r2SCAN+rVV10 run on bare NiSi(010), in the setting Pnma, whose b is the shortest axis, surface Ni atom (bonded to 4 Si, and to As of the adsorbate; 0.1 Å above the adsorbate-free surface's top heavy atom) beside reacted AsH3 (split into AsH (on Ni and Si) and 2 × H (on Si)), coverage 0.89 per nm² (remark: the thin slab distorts; the surface is metastable, as it has a lower form; other products may be lower) finished: d_min(Ni–Si) = 2.25 Å, length of the longest nickel–silicon bond = 2.37 Å, r(Ni_surf–As_ads) = 2.40 Å